First-principles data

Task: estimate the r²SCAN+rVV10 result for monoclinic WScAs3 [P2_1/m].
Answer: volumetric mass density 8.10 g cm⁻³, energy relative to the most stable decomposition products 103 meV/atom, cohesive energy of the solid 4.96 eV/atom and DOS at E_F 0.32 per eV per atom

Task: estimate the hybrid DFT (HSE06) result for monoclinic Tc2HfO6 [C2/m].
Answer: computed direct gap E_g^dir 2.83 eV